Computed values

crystal & space group & case & theory & result \\
\hline
Cs2CaCd2Te4 & C2/m, No. 12 & - & GW (G0W0 from r2SCAN) & calculated minimum direct band gap 2.816 eV \\
BaSI & Immm & - & r2SCAN0 & calculated minimum direct band gap 4.286 eV \\
AcScTeO6 & P312 & -1% uniaxial strain along [0001] & r2SCANh & calculated minimum direct band gap 4.632 eV; strain energy per atom 0.535 meV/atom; uniaxial stress (+ tensile, − compressive) -1.162 GPa \\
Ge & P43212, No. 96 & biaxially strained by +1.5% in the (001) plane & TASK & calculated minimum direct band gap 0.919 eV \\
CsSnGaF6 & P1, No. 1 & -1.2% [001] uniaxial strain & SG4 & calculated minimum direct band gap 4.652 eV \\
Ga4SiGe3O14 & R-3m, No. 166 & - & HSE06 hybrid DFT & calculated minimum direct band gap 2.834 eV \\
InGaPAs & P3m1, No. 156 & biaxially strained by +1.6% in the (10-10) plane & HSE06 hybrid DFT & calculated minimum direct band gap 0.577 eV; strain energy per atom 5.549 meV/atom; avg. in-plane stress (+ = tension) 2.241 GPa \\
ordered Sc0.6Al0.4N & C2/m, No. 12 & - & HISS & calculated minimum direct band gap 3.358 eV \\